- Pb₂Mg₂Ba [P4/nmm, #129]: HSE06 + SOC undoped Seebeck coefficient (a, 300 K) -19 μV/K
- Sr₃TeS₂ [P-3m1, #164]: HSE06 + SOC undoped Seebeck coefficient (a, 900 K) -311 μV/K, undoped Seebeck coefficient (c, 900 K) -1310 μV/K
- CsGeTaS₅ [P-1, #2]: r²SCAN + SOC (remark: The undoped crystal's own electrons and holes change the coefficient by 10 μV/K or more up to 10¹⁸ per cm³ at 900 K, and the second set's often at heavier doping and lower temperature too. Those values hang on the gap, and on giving electrons and holes the same relaxation time. r2SCAN usually makes a gap too narrow. HSE06 gives these bands a gap of 1.70 eV) undoped Seebeck coefficient (second, 600 K) -9 μV/K, undoped Seebeck coefficient (second, 900 K) -29 μV/K
- cubic Laves phase Pt₂Pr: HSE06 hybrid DFT undoped Seebeck coefficient (300 K) 6 μV/K, undoped Seebeck coefficient (600 K) 16 μV/K, undoped Seebeck coefficient (900 K) 24 μV/K
- tsumoite (bismuth monotelluride): r²SCAN + SOC (remark: The undoped crystal's own electrons and holes change the coefficient by 10 μV/K or more up to 10²⁰ per cm³ at 300 K, up to 10²⁰ at 600 K and up to 10²⁰ at 900 K, and the second set's often at heavier doping and lower temperature too. Those values, of which some even have their sign reversed, hang on the overlap, and on giving electrons and holes the same relaxation time. r2SCAN can close a real gap. HSE06 gives these bands no gap) undoped Seebeck coefficient (300 K) 55 μV/K, undoped Seebeck coefficient (600 K) 6 μV/K, undoped Seebeck coefficient (900 K) -40 μV/K
- CuLa₃SiS₇ [P6₃, #173]: r²SCAN + SOC undoped Seebeck coefficient (900 K) -961 μV/K
- Ir₅TiMg₂B₂ [P4/mbm, #127]: r²SCAN + SOC (remark: The undoped crystal's own electrons and holes change the coefficient by 10 μV/K or more up to 10²¹ per cm³ at 300 K, up to 10²¹ at 600 K and up to 10²¹ at 900 K, and the second set's often at heavier doping and lower temperature too. Those values hang on the overlap, and on giving electrons and holes the same relaxation time. r2SCAN can close a real gap) undoped Seebeck coefficient (a, 300 K) 1 μV/K, undoped Seebeck coefficient (a, 600 K) 3 μV/K, undoped Seebeck coefficient (a, 900 K) 5 μV/K
- gamma-InSe [R3m]: HSE06 + SOC undoped Seebeck coefficient (c, 600 K) -24 μV/K
- InTaO3 [C2/m]: r²SCAN + SOC undoped Seebeck coefficient (900 K) -504 μV/K
- ordered W₀.₇₅Mo₀.₂₅S₂ [P-6m2, #187]: HSE06 + SOC undoped Seebeck coefficient (600 K) -130 μV/K
- Ba5P2O2 [Ima2]: HSE06 + SOC undoped Seebeck coefficient (900 K) -736 μV/K
- Ga₂Mg₂Se₅ [P-3m1, #164]: HSE06 + SOC undoped Seebeck coefficient (a, 600 K) -777 μV/K, undoped Seebeck coefficient (c, 600 K) -1101 μV/K
- Ta₂SrN₄ [Cmcm, #63]: r²SCAN + SOC (remark: The undoped crystal's own electrons and holes change the coefficient by 10 μV/K or more up to 10¹⁸ per cm³ at 600 K and up to 10¹⁹ at 900 K, and the second set's often at heavier doping and lower temperature too. Those values, of which some even have their sign reversed, hang on the gap, and on giving electrons and holes the same relaxation time. r2SCAN usually makes a gap too narrow. HSE06 gives these bands a gap of 1.15 eV) undoped Seebeck coefficient (c, 900 K) 35 μV/K
- ZrP₂S₆ [P4₂/m, #84]: r²SCAN + SOC undoped Seebeck coefficient (900 K) 55 μV/K
- InCuY₂S₄ [Cmcm, #63]: HSE06 + SOC undoped Seebeck coefficient (a, 600 K) -416 μV/K, undoped Seebeck coefficient (b, 600 K) 319 μV/K, undoped Seebeck coefficient (c, 600 K) 888 μV/K
- SnLaBa₂S₅ [Cmc2₁, #36]: HSE06 + SOC undoped Seebeck coefficient (300 K) 2 μV/K
- Ba4SrSn5O15 [P4/mmm]: r²SCAN + SOC undoped Seebeck coefficient (c, 900 K) -845 μV/K
- ZrGeSe3S [Cmc21]: HSE06 + SOC undoped Seebeck coefficient (600 K) 97 μV/K
- defect zincblende Si₃P₄: r²SCAN + SOC (remark: The undoped crystal's own electrons and holes change the coefficient by 10 μV/K or more up to 10¹⁸ per cm³ at 600 K and up to 10¹⁹ at 900 K, and the second set's often at heavier doping and lower temperature too. Those values hang on the gap, and on giving electrons and holes the same relaxation time. r2SCAN usually makes a gap too narrow. HSE06 gives these bands a gap of 1.02 eV) undoped Seebeck coefficient (300 K) 31 μV/K
- monoclinic silicon monoarsenide: r²SCAN + SOC (remark: The undoped crystal's own electrons and holes change the coefficient by 10 μV/K or more up to 10¹⁸ per cm³ at 900 K, and the second set's often at heavier doping and lower temperature too. Those values hang on the gap, and on giving electrons and holes the same relaxation time. r2SCAN usually makes a gap too narrow. HSE06 gives these bands a gap of 1.52 eV) undoped Seebeck coefficient (best conducting, 600 K) 225 μV/K
- strontium disulfide (SrS₂) [I4/mcm, #140]: r²SCAN + SOC undoped Seebeck coefficient (900 K) -21 μV/K
- SnAgAsTe₃ [P2₁/m, #11]: r²SCAN + SOC (remark: The undoped crystal's own electrons and holes change the coefficient by 10 μV/K or more up to 10¹⁹ per cm³ at 600 K and up to 10²⁰ at 900 K, and the second set's often at heavier doping and lower temperature too. Those values, of which some even have their sign reversed, hang on the gap, and on giving electrons and holes the same relaxation time. r2SCAN usually makes a gap too narrow. HSE06 gives these bands a gap of 0.53 eV) undoped Seebeck coefficient (best conducting, 600 K) 124 μV/K, undoped Seebeck coefficient (best conducting, 900 K) 47 μV/K
- Pt₄BaAs₆ [C2/c, #15]: r²SCAN + SOC (remark: The undoped crystal's own electrons and holes change the coefficient by 10 μV/K or more up to 10¹⁸ per cm³ at 600 K and up to 10¹⁹ at 900 K, and the second set's often at heavier doping and lower temperature too. Those values, of which some even have their sign reversed, hang on the gap, and on giving electrons and holes the same relaxation time. r2SCAN usually makes a gap too narrow. HSE06 gives these bands a gap of 0.64 eV) undoped Seebeck coefficient (second, 900 K) 10 μV/K
- TaNiTe5 [Cmcm]: r²SCAN + SOC (remark: The undoped crystal's own electrons and holes change the coefficient by 10 μV/K or more up to 10²¹ per cm³ at 300 K, up to 10²¹ at 600 K and up to 10²¹ at 900 K, and the second set's often at heavier doping and lower temperature too. Those values, of which some even have their sign reversed, hang on the overlap, and on giving electrons and holes the same relaxation time. r2SCAN can close a real gap. HSE06 gives these bands no gap) undoped Seebeck coefficient (c, 300 K) -13 μV/K, undoped Seebeck coefficient (c, 600 K) -24 μV/K, undoped Seebeck coefficient (c, 900 K) -38 μV/K